Simulation summary

Calculations on I-doped 2H-WS2 (P63/mmc) with 1% of S sites substituted (3.7×10²⁰ cm⁻³) (layered bulk, neutral dopants in a periodic supercell, undoped r2SCAN+rVV10 lattice parameters, without SOC) with TASK on r2SCAN+rVV10 geometries (remark: not checked against measurements; its carriers are neither clearly free nor bound) yield a theoretical centre of gravity of the majority-spin impurity band in the band gap above the top of the valence band of 1.29 eV, a theoretical onset of the in-gap majority-spin impurity band (VBM set to zero) of 1.20 eV, a theoretical top of the majority-spin in-gap impurity band relative to the VBM of 1.34 eV, an electron occupancy of the in-gap impurity band in the majority-spin channel of 46 %, an I-projected weight of the in-gap impurity band (majority spin) of 10 % and a fraction of the majority-spin in-gap impurity band localized on the nearest neighbors of I of 45 %. Calculations on ZnS in the cubic F-43m structure with 1.56% of the Zn atoms replaced by In (4.0×10²⁰ cm⁻³) (neutral dopants arranged periodically, fixed undoped r2SCAN cell, without spin-orbit interaction) with TASK on r2SCAN geometries (remark: not checked against measurements) yield a theoretical centre of gravity of the majority-spin impurity band in the band gap above the top of the valence band of 2.85 eV, a theoretical onset of the in-gap majority-spin impurity band (VBM set to zero) of 2.73 eV, a theoretical top of the majority-spin in-gap impurity band relative to the VBM of 2.87 eV, an electron occupancy of the in-gap impurity band in the majority-spin channel of 100 %, an In-projected weight of the in-gap impurity band (majority spin) of 37 % and a fraction of the majority-spin in-gap impurity band localized on the nearest neighbors of In of 53 %. With TASK on r2SCAN geometries, we obtain for GaAlAs2 (P-4m2) with a substitutional C concentration of 6.8×10²⁰/cm³ (6.25% of Al lattice sites) (ordered alloy phase, periodic dopants in the neutral charge state, undoped r2SCAN lattice vectors, spin-orbit effects omitted) (remark: not checked against measurements) a theoretical centre of gravity of the majority-spin impurity band in the band gap above the top of the valence band of 1.32 eV, a theoretical onset of the in-gap majority-spin impurity band (VBM set to zero) of 1.07 eV, a theoretical top of the majority-spin in-gap impurity band relative to the VBM of 1.42 eV, an electron occupancy of the in-gap impurity band in the majority-spin channel of 98 %, a C-projected weight of the in-gap impurity band (majority spin) of 22 % and a fraction of the majority-spin in-gap impurity band localized on the nearest neighbors of C of 40 %. Calculations on monoclinic β-Ga2O3 (C2/m) with 8.33% of the Ga atoms replaced by Pb (3.2×10²¹ cm⁻³) (neutral dopant in a periodic supercell, site coordinated by 6 O, undoped r2SCAN lattice parameters, C_s site symmetry, without SOC) with TASK on r2SCAN geometries (remark: not checked against measurements; its carriers are neither clearly free nor bound) yield a theoretical centre of gravity of the majority-spin impurity band in the band gap above the top of the valence band of 2.47 eV, a theoretical onset of the in-gap majority-spin impurity band (VBM set to zero) of 1.96 eV, a theoretical top of the majority-spin in-gap impurity band relative to the VBM of 2.64 eV, an electron occupancy of the in-gap impurity band in the majority-spin channel of 99 %, a Pb-projected weight of the in-gap impurity band (majority spin) of 39 % and a fraction of the majority-spin in-gap impurity band localized on the nearest neighbors of Pb of 51 %. With LAK on r2SCAN geometries, we obtain for Mg-doped 4H-SiC (P6₃mc, 1.56% of C sites substituted, 7.6×10²⁰ cm⁻³) (supercell with periodic neutral dopants, hexagonal site, 4 nearest-neighbour Si, lattice vectors of the undoped host (r2SCAN), site symmetry m, scalar-relativistic (no SOC)) (remark: not checked against measurements; another form is close in energy, and other methods may prefer it) a theoretical centre of gravity of the majority-spin impurity band in the band gap above the top of the valence band of 1.50 eV, a theoretical onset of the in-gap majority-spin impurity band (VBM set to zero) of 1.23 eV, a theoretical top of the majority-spin in-gap impurity band relative to the VBM of 1.74 eV, an electron occupancy of the in-gap impurity band in the majority-spin channel of 100 %, a Mg-projected weight of the in-gap impurity band (majority spin) of 6 % and a fraction of the majority-spin in-gap impurity band localized on the nearest neighbors of Mg of 38 %. Calculations on cubic BN (F-43m) doped with C on 1.56% of the B sites (1.3×10²¹ cm⁻³) (periodically repeated neutral impurity with 3m point symmetry, at the pure host's r2SCAN lattice constants, SOC not included) with LAK on r2SCAN geometries (remark: not checked against measurements) yield a theoretical centre of gravity of the majority-spin impurity band in the band gap above the top of the valence band of 3.49 eV, a theoretical onset of the in-gap majority-spin impurity band (VBM set to zero) of 3.31 eV, a theoretical top of the majority-spin in-gap impurity band relative to the VBM of 3.56 eV, an electron occupancy of the in-gap impurity band in the majority-spin channel of 100 %, a C-projected weight of the in-gap impurity band (majority spin) of 46 % and a fraction of the majority-spin in-gap impurity band localized on the nearest neighbors of C of 33 %. With HSE06 on r2SCAN geometries, we obtain for MgZnO2 (Pmc21) with Nb on 12.5% of the Mg sites (2.6×10²¹ cm⁻³) (ordered alloy, periodic array of neutral dopants, at the undoped r2SCAN lattice, no spin-orbit coupling) (remark: not checked against measurements) a theoretical centre of gravity of the majority-spin impurity band in the band gap above the top of the valence band of 3.52 eV, a theoretical onset of the in-gap majority-spin impurity band (VBM set to zero) of 3.50 eV, a theoretical top of the majority-spin in-gap impurity band relative to the VBM of 3.54 eV, an electron occupancy of the in-gap impurity band in the majority-spin channel of 100 %, a Nb-projected weight of the in-gap impurity band (majority spin) of 80 % and a fraction of the majority-spin in-gap impurity band localized on the nearest neighbors of Nb of 14 %. With LAK on r2SCAN geometries, we obtain for F-43m InP with [Pb_In] = 1.2×10²¹ cm⁻³ (6.25% of In sites) (periodically repeated neutral impurity, at the pure host's r2SCAN+rVV10 lattice constants, SOC not included) (remark: not checked against measurements; its carriers are neither clearly free nor bound) a theoretical centre of gravity of the majority-spin impurity band in the band gap above the top of the valence band of 1.12 eV, a theoretical onset of the in-gap majority-spin impurity band (VBM set to zero) of 0.81 eV, a theoretical top of the majority-spin in-gap impurity band relative to the VBM of 1.20 eV, an electron occupancy of the in-gap impurity band in the majority-spin channel of 100 %, a Pb-projected weight of the in-gap impurity band (majority spin) of 27 % and a fraction of the majority-spin in-gap impurity band localized on the nearest neighbors of Pb of 50 %. Calculations on carbon-doped AlSb (F-43m) with a dopant concentration of 2.7×10²⁰ atoms/cm³ (1.56% of the aluminum replaced) (periodically repeated neutral impurity, at the pure host's r2SCAN+rVV10 lattice constants, SOC not included) with TASK on r2SCAN geometries (remark: not checked against measurements) yield a theoretical centre of gravity of the majority-spin impurity band in the band gap above the top of the valence band of 0.79 eV, a theoretical onset of the in-gap majority-spin impurity band (VBM set to zero) of 0.50 eV, a theoretical top of the majority-spin in-gap impurity band relative to the VBM of 0.86 eV, an electron occupancy of the in-gap impurity band in the majority-spin channel of 94 %, a C-projected weight of the in-gap impurity band (majority spin) of 17 % and a fraction of the majority-spin in-gap impurity band localized on the nearest neighbors of C of 51 %. With r2SCAN on r2SCAN+rVV10 geometries, we obtain for F-doped 2H-MoSe2 (P63/mmc) with 2.08% of Se sites substituted (6.7×10²⁰ cm⁻³) (bulk layered crystal, periodic neutral dopants, undoped r2SCAN+rVV10 lattice, site symmetry m, no SOC) (remark: not checked against measurements; another form is close in energy, and other methods may prefer it) a theoretical centre of gravity of the majority-spin impurity band in the band gap above the top of the valence band of 0.32 eV, a theoretical onset of the in-gap majority-spin impurity band (VBM set to zero) of 0.28 eV, a theoretical top of the majority-spin in-gap impurity band relative to the VBM of 0.34 eV, an electron occupancy of the in-gap impurity band in the majority-spin channel of 100 %, a F-projected weight of the in-gap impurity band (majority spin) of 5 % and a fraction of the majority-spin in-gap impurity band localized on the nearest neighbors of F of 62 %.